Calculated properties

clean (100) surface of germanium with p(2×2) ordering of buckled dimers, Zr atom (in C6H18N3Zr; bonded to 3 N, and to 2 Ge of the surface) of the adsorbed product of the step Zr(NMe2)4 → Zr(NMe2)3* + NMe2*, coverage = 0.78/nm2; r2SCAN on r2SCAN+rVV10 geometries (remark: the product may have lower forms); Zr Bader charge (ground state): 2.11 e
RuAl (Pm-3m, no. 221), vacancy-mediated migration of Zr, starting from Zr_Ru + V_Ru, lowest-energy pair with Zr moved to the Al site; r2SCAN; Bader charge of Zr in the lowest-energy configuration: 1.49 e; magnetic moment of Zr in the lowest-energy state: 0 Bohr magnetons; defect relaxation volume in the ground state: 8.5 Å^3; closest Zr-Ru contact in the lowest-energy structure: 2.57 Å; closest Zr-Al contact in the lowest-energy structure: 2.82 Å
hydroxylated monoclinic ZrO2(-111), with 4.5 bridging OH per nm², Zr atom (in C7H10NZr; bonded to N and 6 C, and to 2 O of the surface) of the adsorbed product of the step O-Zr(C5H5)(NMe2)2* → O-Zr(C5H5)(NMeCH2)* + HNMe2 (earlier: ZrCp(NMe2)3 binds at O-H and loses NMe2 as HNMe2), coverage 0.75 per nm²; r2SCAN on r2SCAN+rVV10 geometries (remark: the product may have lower forms); Zr Bader charge (ground state): 2.25 e; Bader atomic charge q(Zr) in the core-hole final state, hole charge counted: 2.16 e; Bader electrons gained by the adsorbate upon core-hole creation (overestimates the charge transfer): 0.41
1H-MoTe2 monolayer, free-standing, with one top-side Te point vacancy and one Zr atom, adatom arriving from the upper side, at its relaxed position; r2SCAN+rVV10; Bader partial charge of zirconium: 1.19 e; Hirshfeld atomic spin moment, Zr: 0.00 Bohr magnetons; net spin magnetization: 0.0 Bohr magnetons; nearest-neighbor Zr–Mo distance: 2.72 Å
bare (010) β-Ga2O3, Zr atom (in Cl3Zr; bonded to 3 Cl, and to 3 O of the surface) of reacted ZrCl4 (split into Cl3Zr (on Ga and O) and Cl (on Ga)), coverage = 0.73/nm2; r2SCAN on r2SCAN+rVV10 geometries (remark: the surface is metastable, as it has a lower form; other products may be lower); Zr Bader charge (ground state): 2.51 e; Bader atomic charge q(Zr) in the core-hole final state, hole charge counted: 2.49 e; Bader electrons gained by the adsorbate upon core-hole creation (overestimates the charge transfer): 0.58
RuTi (Pm-3m, no. 221), vacancy-mediated migration of Zr, substitutional on the Ti site, paired with V_Ti; r2SCAN; QTAIM (Bader) net atomic charge of Zr at the saddle point: 1.53 e; local magnetic moment on Zr in the transition state: 0 Bohr magnetons; V_rel (saddle point): 4.9 Å^3; shortest Zr-Ru interatomic distance at the saddle point: 2.67 Å; shortest Zr-Ti interatomic distance at the saddle point: 3.09 Å
hexagonal La2O3, defect pair of the O self-interstitial and Zr replacing La (O_{i}–Zr_{La}), charge +1, on the O site with 6 La at 2.73 Å, atom: Zr with 6 O at 2.08 to 2.27 Å, part of the defect; r2SCAN; net Bader charge on Zr in the ground state: 2.57 e
AlN(0001) with three OH and one H2O per four outermost Al atoms, one on each, Zr atom (bonded to 4 Cl, and to 3 O of the surface) of intact adsorbed ZrCl4, coverage = 1.00/nm2; r2SCAN on r2SCAN+rVV10 geometries (remark: the slab has an unscreened polarization field; the surface is metastable, as it has a lower form; partly dissociated, with a bond stretched by over 18%; a bond of the surface opens); Zr Bader charge (ground state): 2.54 e; Bader atomic charge q(Zr) in the core-hole final state, hole charge counted: 2.49 e; Bader electrons gained by the adsorbate upon core-hole creation (overestimates the charge transfer): 0.35